With r2SCAN meta-GGA, we obtain for a neutral ruthenium antisite on the aluminum site (site 1 of 2) in AlRuBa2O6 (R-3m, no. 166) (cell size N_atoms = 40) (remark: not the ground state) a mean outward shift of the defect site's first shell of neighbours of 0.027 Å and a largest shift of a host atom of 0.065 Å.
Calculations on Zr substituting for V (next to 8 V) in V7Co (Im-3m) (1 in 28) with HSE06 hybrid DFT yield a density of states within about 0.4 eV of the Fermi level of 0.888 states/eV per atom.
Calculations on a (0001)-oriented CoFe6 surface (R-3m, no. 166) (film thickness 5.7 Å) with PBEsol+DMFT yield a largest lasting moment of a d shell in the paramagnet of 2.619 μB and a largest instantaneous moment of a d shell of 2.813 μB.
Calculations on a cadmium-for-palladium substitution (next to 8 Pd and 4 Ta) in BiPd6Ta (P4/mmm, no. 123) (1 out of 24) with PET-OMAD-S (machine-learned potential) yield a substitution energy of 1.38 eV.
Calculations on the (11-20) surface of RbZnP (P63/mmc) (8.1 Å film) with HSE06 hybrid DFT yield an ionization potential of 3.85 eV.
Calculations on a (001)-oriented RbSb2Se4 surface (P-1, no. 2) (film thickness 9.3 Å) with HISS+SOC yield an electron affinity of 3.21 eV.
Calculations on CoPt3Cu8Al2 (Pm) with HSE06 hybrid DFT (remark: doubtful) yield an energy of mixing from Pt2Cu4Al and Co2Cu4Al in the R3m structure of -36.30 meV/atom.
Calculations on a neutral Cd vacancy (site 1 of 6) in Cd6S4SeTe (P3m1) (36-atom cell, from the pure elements) with r2SCAN+D3(BJ)-ATM (remark: doubtful: it includes the strain energy of another functional's geometry) yield a defect formation energy of 4.19 eV.
Calculations on the (10-11) surface of Ru5Ni2 (R-3m) (11.4 Å film) with vdW-DF3-opt1 yield a work function of 5.01 eV.
With r2SCAN meta-GGA, we obtain for L10 CuAu (P4/mmm, no. 123) a density of states within about 0.4 eV of the Fermi level of 0.259 states/eV per atom.
Calculations on a (001) thin film of Sn6Fe4Y (film thickness ~9 Å, plane indexed on the ordered lattice, Pb replacing the outermost Sn atoms) with HSE06 hybrid DFT yield a density of states within about 0.2 eV of the Fermi level of 0.335 states/eV per atom, a spin polarisation near the Fermi level of -10.21 % and a largest spin moment on one atom of 2.942 μB.
Calculations on a neutral Bi-on-Sb antisite in Zr6BiSb (Pm-3) (32-atom cell) with r2SCAN meta-GGA yield a mean outward shift of the defect site's first shell of neighbours of 0.049 Å and a largest shift of a host atom of 0.051 Å.